{"compound": "coherent epitaxial Co film on Ir(110)", "method": "r2SCAN+rVV10", "remark": "this method missed its lab check on wetting; the reference is hcp Co, though this method puts fcc lower", "energy per atom to add ML 1, referenced to strain-free bulk metal (negative if wetting) [eV]": -0.54, "energy per atom to add ML 2, referenced to strain-free bulk metal [eV]": 0.33, "formation energy of the first monolayer per unit area, from the bulk metal and the bare substrate [J/m²]": -0.84}
{"compound": "gas-phase insertion TiCpCl3 + SiCl2 → Ti(SiCl3)CpCl2", "method": "ωB97M-V//ωB97X-D3(BJ)", "transmission coefficient κ (Eckart tunneling, highest TS, 100 °C)": 1, "transmission coefficient κ (Eckart tunneling, highest TS, 200 °C)": 1, "transmission coefficient κ (Eckart tunneling, highest TS, 300 °C)": 1, "transmission coefficient κ (Eckart tunneling, highest TS, 400 °C)": 1}
{"compound": "SiH3Cl(ads) → SiH2Cl(ads) + H(ads) on CoSi(100) with mixed Co/Si termination", "method": "rev-vdW-DF2", "remark": "this method missed its lab check; it probably has a faster way to split", "activation barrier relative to the adsorbed reactant [eV]": 0.35, "ETS − E(gas-phase reactant) [eV]": -1.22}
{"compound": "H-covered Ge(111)", "system": "reaction PH3(g) + H* → PH2* + H2(g) (exchange with a surface group; the two bonds swap partners) at a surface Ge atom, periodic surface cell, 1.25 nm²", "method": "r2SCAN+rVV10", "d(P–Ge) at the TS (bond formed) [angstrom]": 2.78, "transition-state interatomic distance of the H–H bond made in the reaction [angstrom]": 0.96, "d(P–H) at the TS (bond cleaved) [angstrom]": 1.70, "d(Ge–H) at the TS (bond cleaved) [angstrom]": 1.90, "lower limit of the transition-state imaginary frequency [cm⁻¹]": 1038}
{"compound": "GaN", "system": "gold in an interstitial position, minimum-energy configuration at every charge state", "method": "DFT-HSE06", "remark": "a charge isn't stable at this strain; not checked against measurements", "change in defect formation energy at -2% biaxial strain in the (001) plane for charge state +2, with the Fermi level at the VBM [meV]": 1013, "change in defect formation energy at -1% strain under uniaxial stress along [100] for charge state +2, most favorable orientation, Fermi level at the VBM [meV]": 199}
{"compound": "pristine Ru(0001)", "system": "reaction AlMe2(OiPr) → AlMe(OiPr)* + Me* (AlMe2(OiPr) = isopropoxodimethylaluminium) at a full inhibitor layer of acetylacetone (enol) (bound by Hacac → C5H7O2* + ½ H2; 2.5 per nm²), less one molecule per cell,, simulation cell cross-section 1.57 nm²", "method": "rev-vdW-DF2//r2SCAN+rVV10", "remark": "not checked against measurements; other bonds change too", "ΔE_rxn (separated reactants → adsorbed products) [eV]": -2.58}
{"compound": "Ga-Zn-O in the amorphous phase (Ga:Zn at. ratio 5:1)", "system": "O atom (bonded to 2 Ga and 1 Zn; 3.76 Å from the defect) at an O vacancy (charge +2; the missing O was bonded to 2 Ga and 2 Zn; nearest metals Ga at 2.2 Å, Ga at 2.4 Å, Zn at 2.5 Å, Zn at 2.7 Å and Ga at 3.0 Å)", "method": "DFT-r2SCAN", "remark": "not checked against measurements; a learned potential made the glass; includes a lasting rearrangement of the glass; without the cell's charged background, about 0.2 eV higher per unit of positive charge; with the core hole its sign may differ", "initial-state O 1s binding energy relative to the average for oxygen in the defect-free film [eV]": -0.60, "O 1s BE shift (initial state only, same atom, defective minus pristine) [eV]": 0.13}
{"compound": "In-Ga-O in the amorphous phase (In:Ga at. ratio 1:2)", "system": "O vacancy holding one H (charge -1; with two electrons trapped on metals)", "method": "DFT-r2SCAN", "remark": "not checked against measurements; a learned potential made the glass; without the cell's charged background, about 0.2 eV higher per unit of positive charge; with the core hole its sign may differ; some sites may ionize in a larger cell; most sites are probably less stable than at charge +1", "average over 5 defect sites of the mean initial-state O 1s core-level binding-energy shift of O atoms within 4 Å of the defect, relative to the same atoms without the defect [eV]": -0.03, "initial-state O 1s core-electron binding energy shift (ΔCEBE) from the same atoms in the defect-free host, averaged over O within 4 Å of the defect, minimum of 5 sites sampled [eV]": -0.22, "ΔBE(O 1s) (initial state, with defect minus without for the same atoms, mean over O at r ≤ 4 Å from the defect, max over 5 sites) [eV]": 0.18}
{"compound": "amorphous 2:1:1 indium-gallium-zinc oxide", "system": "In atom (bonded to 6 O; 2.69 Å from the defect) at interstitial H (charge -1; as a hydroxyl; nearest metals Zn at 2.3 Å, In at 2.6 Å, In at 2.7 Å, In at 3.0 Å and In at 3.0 Å)", "method": "HSE06 on r2SCAN geometries", "remark": "such values missed their lab check, which had only other elements; a learned potential made the glass; it may ionize in a larger cell; metals trap two of the electrons, and in HSE06 such forms are almost never as stable as charge +1; the sign means little, as η is near 1", "quadrupole coupling constant C_Q of ¹¹⁵In [MHz]": -128}
{"compound": "amorphous Si4O5N2", "system": "reaction Si-O + NH3 → Si-NH2 + H-O of one molecule with one Si-O bond, at one 1.61 Å bond picked as typical, with the attacked Si bonded to 3 O and 1 N, and the leaving O to 2 Si at an angle of 131° to the bond", "method": "transition-state theory on r2SCAN+rVV10", "remark": "not checked against measurements; a learned potential made the glass; the attacked bond doesn't fully break; no tunnelling or back reaction", "decadic logarithm of the kinetic prefactor in s⁻¹ with the zero-point vibrational term at 900 °C": 13.9}
{"compound": "clean amorphous InGaZnO4", "system": "surface Ga atom (bonded to 3 O, and to Cl of the adsorbate; 1.2 Å below the adsorbate-free surface's top heavy atom) beside intact adsorbed TaCl5, 0.86 nm⁻² coverage", "method": "r2SCAN+rVV10", "remark": "one small patch, and a learned potential made the glass; partly dissociated, with a bond stretched by over 18%; a bond of the surface opens", "length of the shortest gallium–oxygen bond [angstrom]": 1.79, "maximum Ga–O bond length [angstrom]": 1.87, "length of the Ga-Cl bond to the adsorbed species [angstrom]": 2.21}
{"compound": "a single Ir adatom on W(110), with half a layer of O in threefold hollows (2×1)", "method": "r2SCAN+rVV10", "nearest-neighbour distance to W at the preferred adsorption site [angstrom]": 2.44, "height above the topmost atom of the clean surface at the most stable adsorption site [angstrom]": 0.64, "atoms-in-molecules (AIM) charge at the lowest-energy site [e]": -0.72, "magnitude of the Hirshfeld atomic spin population N↑ − N↓ of the adatom at the minimum-energy site [μB]": 0.00}
{"compound": "MoNF2 adsorbed on the Mo/N-terminated (001) surface of β-Mo2N", "method": "rev-vdW-DF2", "total net Bader charge summed over the adsorbate atoms [e]": -1.04, "adsorption-induced work function change at a coverage of one adsorbate per 1.08 nm² [eV]": 0.18, "wavenumber of the stiffest harmonic adsorbate mode [cm⁻¹]": 862}
{"compound": "alpha-Al2O3", "system": "phosphorus-for-aluminum substitution, spin magnetic moments of 1 and 0 μB in charge states +1 and 0, respectively", "method": "HISS", "remark": "one charge is never the lowest (negative U)", "configuration-coordinate difference ΔQ between the q = +1 and q = 0 equilibrium geometries [amu^½ Å]": 1.70, "peak atomic displacement for the +1/0 charge-state pair [angstrom]": 0.15}
{"compound": "TiO2 in the rutile structure with La on 2 of the Ti sites and 1 O site left vacant in 8 formula units", "system": "lowest-energy config. found, (101) film strained to match SnO2, s.g. P1, ideal rutile axes, monodomain, 0 K, const. strain", "method": "DFT-PBEsol", "remark": "the same calculation in r2SCAN+rVV10 missed its lab check; the rutile cell is probably only metastable; the rutile cell is partly reconstructed; for one orientation of the dopants; r2SCAN+rVV10 missed a lab check of how strain shifts anatase's soft mode; undoped rutile TiO2 comes out much too soft", "field-induced polarization perpendicular to the film at 1 MV/cm, for the softer field polarity [μC cm⁻²]": 2.62, "out-of-plane energy storage density at 1 MV/cm (softer polarity) [J/cm³]": 1.31}
{"compound": "gaseous Ru(C4H6)(CO)⁺", "system": "doublet, cation of: (butadiene)(carbonyl)ruthenium", "method": "ωB97X-D3(BJ)", "Hirshfeld charge on Ru [e]": 0.55, "Hirshfeld charge on the butadiene ligand [e]": 0.34, "net Hirshfeld charge on coordinated CO [e]": 0.11, "net Hirshfeld spin population at the Ru site": 1.00, "Hirshfeld spin population on the butadiene ligand": -0.01, "Hirshfeld spin population of the CO ligand": 0.00}